Na2AgCeBr8 in P-1 | r2SCAN+rVV10 | effective electron mass at 19° to the c direction 14 m₀ | effective electron mass at 22° to the a direction 18 m₀
FeZrBr7 in Pc, monoclinic | r2SCAN+U+rVV10 | electron effective mass along [010] 11 m₀
Cs4Sr3Br10 in I4/mmm, tetragonal | r2SCAN+rVV10 | effective mass of electrons in the (001) plane 0.38 m₀ | effective mass of electrons along the crystallographic c axis 0.42 m₀
Tl2BaTiF8 in P2/m, monoclinic | DFT (r2SCAN) | electron effective mass along [010] 12 m₀ | m_e* at 4° from [10−1] 13 m₀
Cs2NaAlP2 in Ibam | r2SCAN+rVV10 | effective mass of electrons along the crystallographic c axis 0.44 m₀ | effective electron mass in the a direction 0.51 m₀ | electron effective mass along [010] 1.5 m₀
TmFeO3 in Pnma | r2SCAN+U | effective electron mass in the a direction 2.2 m₀ | effective mass of electrons along the crystallographic c axis 5.2 m₀ | electron effective mass along [010] 7.1 m₀
PbPtO4 in C2/m, monoclinic | r2SCAN+rVV10 | m_e* at 2° from [101] 0.60 m₀ | electron effective mass along [010] 1.0 m₀ | effective electron mass at 22° to the c direction 1.6 m₀
Ba2YMn2F11 in P3_2, trigonal | r2SCAN+U | effective mass of electrons in the (001) plane 0.60 m₀ | effective mass of electrons along the crystallographic c axis 0.62 m₀
CaFeV(P2O7)2 in P1, triclinic | r2SCAN+U | effective electron mass at 8° to the a direction 20 m₀
Rb2UTaS6 in R-3m | r2SCAN+rVV10 | effective mass of electrons in the (001) plane 4.8 m₀
KIn2F8 in C2/m, monoclinic | DFT (r2SCAN) | effective mass of electrons along the crystallographic c axis 0.98 m₀ | conduction-band effective mass along the bc-plane normal 20 m₀ | electron effective mass along [010] 30 m₀
Na2ZnSiS4 in I-4, tetragonal | DFT (r2SCAN) | effective mass of electrons in the (001) plane 0.32 m₀ | effective mass of electrons along the crystallographic c axis 0.34 m₀
K2Cu3(SeO3)4 in P-1 | DFT (r2SCAN) | m_e* at 2° from [110] 21 m₀
Mn4CrO8 in C2/m, monoclinic | r2SCAN+U | electron effective mass along [010] 0.45 m₀ | effective electron mass at 18° to the c direction 1.6 m₀ | electron effective mass m* along a direction tilted 18° from the reciprocal axis a* 9.6 m₀
CsKCrO4 in P2_1/m, monoclinic | DFT (r2SCAN) | electron effective mass along [010] 8.4 m₀ | effective electron mass at 6° to the a direction 11 m₀ | electron effective mass along a direction 6° from the reciprocal axis c* 29 m₀
RbTaH2Cl8 in P-1, triclinic | r2SCAN+rVV10 | effective electron mass at 8° to the a direction 2.7 m₀ | electron effective mass along a direction 19° from the reciprocal axis c* 4.7 m₀ | conduction-band effective mass 3° off the ac-plane normal 21 m₀
Cu2PtBr6 in R-3, rhombohedral | r2SCAN+rVV10 | effective mass of electrons in the (001) plane 1.2 m₀ | effective mass of electrons along the crystallographic c axis 1.5 m₀
LiCuPuSe3 in Cmcm, orthorhombic | DFT (r2SCAN) | effective electron mass in the a direction 4.8 m₀ | effective mass of electrons along the crystallographic c axis 16 m₀
RbPaSe2S in P4/mmm | r2SCAN+rVV10 | effective mass of electrons in the (001) plane 5.6 m₀ | effective mass of electrons along the crystallographic c axis 3.5 m₀
HgNpVI6 in P312 | r2SCAN+U+rVV10 | effective mass of electrons in the (001) plane 12 m₀ | effective mass of electrons along the crystallographic c axis 28 m₀
Co2ThPaO8 in I-4m2 | r2SCAN+U | effective mass of electrons in the (001) plane 19 m₀ | effective mass of electrons along the crystallographic c axis 20 m₀
Rb3B6O10Cl in R3m, rhombohedral | DFT (r2SCAN) | effective mass of electrons in the (001) plane 0.52 m₀ | effective mass of electrons along the crystallographic c axis 0.49 m₀
K4AsBr in I41/amd | r2SCAN+rVV10 | effective mass of electrons in the (001) plane 0.24 m₀ | effective mass of electrons along the crystallographic c axis 0.21 m₀
PbBiBS4 in P21 | r2SCAN+rVV10 | electron effective mass along [010] 0.37 m₀ | electron effective mass along a direction 2° from the reciprocal axis c* 0.43 m₀ | effective electron mass at 2° to the a direction 0.99 m₀
Cu5Mn2O10 in P-1, triclinic | r2SCAN+U | electron effective mass along a direction 16° from the reciprocal axis c* 3.5 m₀ | electron effective mass m* along a direction tilted 25° from the reciprocal axis a* 14 m₀ | electron effective mass at 3° from the b axis 21 m₀
Cs2CaSn2S4 in C2/m, monoclinic | r2SCAN+rVV10 | electron effective mass along [010] 0.30 m₀ | electron effective mass along a direction 21° from the reciprocal axis c* 0.59 m₀ | m_e* at 2° from [10−1] 1.3 m₀
Sr3MgCoO6 in C2/c | r2SCAN+U | effective electron mass at 3° to the a direction 3.8 m₀ | electron effective mass along a direction 3° from the reciprocal axis c* 8.2 m₀ | electron effective mass along [010] 20 m₀
RbLiHgF6 in P312, trigonal | DFT (r2SCAN) | effective mass of electrons in the (001) plane 6.8 m₀ | effective mass of electrons along the crystallographic c axis 42 m₀
CaGa2I6 in R3, rhombohedral | r2SCAN+rVV10 | effective mass of electrons in the (001) plane 0.78 m₀
BaY2GeN4 in Cmcm | DFT (r2SCAN) | effective electron mass in the a direction 0.22 m₀ | electron effective mass along [010] 0.55 m₀ | effective mass of electrons along the crystallographic c axis 1.3 m₀
CsRbPbS2 in C2/m | r2SCAN+rVV10 | electron effective mass along [010] 0.23 m₀ | electron effective mass m* along a direction tilted 16° from the reciprocal axis a* 3.0 m₀ | effective electron mass at 16° to the c direction 4.1 m₀
Ba2LaGaSe5 in Cmc2_1, orthorhombic | r2SCAN+rVV10 | effective electron mass in the a direction 0.16 m₀ | effective mass of electrons along the crystallographic c axis 0.36 m₀ | electron effective mass along [010] 0.82 m₀